Calculated properties

Formula & Case & Theory & Remark & Ionisation energy (mean of both faces) [eV] & Electron affinity (mean of both faces) [eV] & Theoretical band gap (counting any surface states) [eV] \\
\hline
polar o-phase (Pca21) ZrO$_2$ (100) film with 7 layers of metal ions and vacuum on both sides & polar axis c, bare & r2SCAN+rVV10 & not checked against measurements; the k-mesh can miss a band edge & 7.58 & 3.56 & 4.01 \\
freestanding (001)-oriented monoclinic HfO$_2$ (P21/c) thin film with a thickness of 6 cation layers & with 1 × (O replaced by 2 Cl) on each face per 26 Å² cell & HSE06 on r2SCAN+rVV10 geometries & not checked against measurements; the k-mesh can miss a band edge & 8.99 & 3.46 & 5.53 \\
a free-standing (011) film of 12 cation layers cut from monoclinic (P21/c) Hf0.5Zr0.5O2 & Hf and Zr in alternate planes, bare & r2SCAN+rVV10 & not checked against measurements; the k-mesh can miss a band edge & 6.29 & 2.09 & 4.20 \\